First-principles data

- the gas-phase dissociation Si2H5(NiPr2) → SiH3SiH2N(CH(CH3)2)CHCH3 + CH3, parent molecule: (diisopropylamino)disilane: ωB97M-V//ωB97X-D3(BJ) (remark: not checked against measurements) ΔE_diss(0 K) 3.40 eV